First-principles data

When CaCuAlGe2 [I-4m2, No. 119] is calculated with r2SCAN, the mean net atomic charge of Ca from Bader analysis is 1.40 e, the mean net atomic charge of Cu from Bader analysis is -0.19 e, the mean net atomic charge of Al from Bader analysis is 1.75 e and the mean net atomic charge of Ge from Bader analysis is -1.48 e.
When Sc3RuPd2 [P4/mmm] is calculated with r2SCAN, the absorption cross section per unit volume of a small sphere in water from 400 to 700 nm is 22 μm²/μm³ and the absorption cross section per unit volume of a small sphere in water from 700 to 1350 nm is 6.2 μm²/μm³.
When Na3Np2PuSe6 [C2/m, No. 12] is calculated with r2SCAN+rVV10, the total magnetic moment per atom is 1.1 μB per atom.
When MnNi4Cu [P21/m, No. 11] is calculated with r2SCAN, the Mn 3d orbital occupancy per atom is 5.7, the band center ε_3d − E_F of occupied Mn states is -2.70 eV, the Ni 3d orbital occupancy per atom is 8.8, the band center ε_3d − E_F of occupied Ni states is -2.04 eV, the Cu 3d orbital occupancy per atom is 9.7 and the band center ε_3d − E_F of occupied Cu states is -3.20 eV.
When BaZrWO6 [P-31c, No. 163] is calculated with r2SCAN, the O 2p orbital occupancy per atom is 4.9 and the occupied O 2p band centre relative to the VBM is -2.00 eV.
When SmCoGe2 [Cmcm] is calculated with r2SCAN, the reflectance trough wavelength is 570 nm and the reflectance at the dip is 39 %.
We ran r2SCAN+U on Rb2BaPu2O7 [I4/mmm, No. 139] and found that its formation enthalpy is -2.8 eV per atom.
When Mg2Au3Ga [P-3m1] is calculated with r2SCAN, the L* is 92, the CIE a* is -1, the color parameter b* is 0.00 and the CIELAB chroma C* is 1.
We ran r2SCAN shifted to the HSE06 gap on Ba2Sr3CaMg2Si4O16 [P3m1] and found that its E_onset (direct absorption, α = 1/μm) is 6.91 eV, its calculated absorption onset energy minus bandgap is 0.27 eV, its E_onset (direct absorption, α = 10/μm) is 7.44 eV, its direct absorption coefficient at 589 nm is 0.00 per μm and its limiting efficiency of a 0.5-micrometre-thick solar cell based on the direct absorption spectrum is 0.0 %.
We ran r2SCAN on BaPd2S3 [P41212] and found that its m* of holes parallel to the (001) plane is 1.1 mₑ and its m*_h,∥c is 1.8 mₑ.
We ran r2SCAN on Li2Al(CO3)(PO4) [P21/m, No. 11] and found that its Al 3p orbital occupancy per atom is 0.7, its occupied Al 3p band centre relative to the VBM is -5.39 eV, its C 2p orbital occupancy per atom is 1.4, its occupied C 2p band centre relative to the VBM is -5.74 eV, its P 3p orbital occupancy per atom is 1.1 and its occupied P 3p band centre relative to the VBM is -5.42 eV.
We ran r2SCAN+rVV10 on K2SiSe3 [C2/m] and found that its electron band mass is 0.80 mₑ.
When NaCuCrS3 [P21/m, No. 11] is calculated with r2SCAN, the nearest-neighbour Cu–S distance is 2.22 Å, the nearest-neighbour Cr–S distance is 2.40 Å and the nearest-neighbour Na–S distance is 2.87 Å.
When Sc2TiNiIr2Al3 [Amm2] is calculated with r2SCAN, the mean net atomic charge of Sc from Bader analysis is 1.56 e, the mean net atomic charge of Ti from Bader analysis is 1.47 e, the mean net atomic charge of Ni from Bader analysis is -3.05 e, the mean net atomic charge of Ir from Bader analysis is -2.79 e and the mean net atomic charge of Al from Bader analysis is 1.35 e.
We ran r2SCAN + SOC on LuCoO3 perovskite and found that its valence-band spin splitting Δ_v is 0.00 meV, its VB spin-splitting coefficient α is 0.00 eV Å, its conduction-band spin splitting is 0.00 meV and its k-linear conduction-band spin-splitting coefficient is 0.00 eV Å.
When TiMoGe [Pnma, No. 62] is calculated with r2SCAN, the mean Ti Bader volume is 10.9 Å^3, the mean Mo Bader volume is 17.5 Å^3 and the mean Ge Bader volume is 18.9 Å^3.